First-principles data

HSE06 run on stannite Cu₂ZnSiS₄ [I4̄2m] finished: E_f = -0.70 eV/atom
r²SCAN+rVV10 run on CoGaSe3 [Cmc21] finished: E_f = -0.48 eV/atom
r²SCAN run on calcium lanthanum nickel nitride Ca₃La₁₂Ni₅N₁₅ [P2] finished: E_f = -1.23 eV/atom
r²SCAN+rVV10 run on NaCuTe [F-43m] finished: E_f = -0.51 eV/atom
r²SCAN+rVV10 run on GeV₃OS₄ [P1̄] finished: E_f = -1.24 eV/atom
r²SCAN run on NiAs-type MnSe [P63/mmc] finished: E_f = -0.93 eV/atom [experiment: MnSe (cubic, Fm-3m): formation enthalpy -155.6 kJ/mol, or -0.8063 eV/atom (298 K)]
r²SCAN run on Fe-Pt-Al compound Fe₃Pt₈Al [P2/m] finished: E_f = -0.47 eV/atom
r²SCAN run on sodium gold hafnium oxide Na₃AuHf₂O₆ [Cm], without spin polarization finished: E_f = -2.49 eV/atom
r²SCAN+rVV10 run on zinc nickel telluride Zn₃NiTe₅ [P3m1] finished: E_f = -0.33 eV/atom
r²SCAN run on vanadium copper silicide VCuSi₂ [Pmma] finished: E_f = -0.26 eV/atom
r²SCAN+U run on MnNbO4 [Cc] finished: E_f = -2.56 eV/atom
r²SCAN run on indium zirconium tantalum nitride InZrTaN₄ [P4₁] finished: E_f = -1.11 eV/atom
r²SCAN run on Li-Mn-Rh-Pt compound LiMn₂RhPt₂ [P4/mmm] finished: E_f = -0.44 eV/atom
r²SCAN run on SrY2ZnO5 [Pnma] finished: E_f = -3.15 eV/atom
r²SCAN+rVV10 run on DyAl₂PBr₆ [P2/c] finished: E_f = -1.40 eV/atom
r²SCAN+rVV10 run on nickel gallium antimonide Ni₃Ga₂Sb₄ [P3̄m1] finished: E_f = -0.23 eV/atom